We ran r2SCAN meta-GGA on an O atom (bonded to 2 In and 1 Ga; 3.42 Å from the defect) at an O vacancy (charge 0; the missing O was bonded to 1 In and 2 Ga; nearest metals Ga at 1.5 Å, Ga at 1.7 Å, In at 2.4 Å, In at 3.2 Å and Ga at 3.6 Å) in amorphous InGaZnO4 (cooled at 3 K/ps) (remark: such values missed their lab check; a learned potential made the glass) and found that its quadrupole coupling C_Q of ¹⁷O is -3.83 MHz and its field-gradient asymmetry η is 0.86.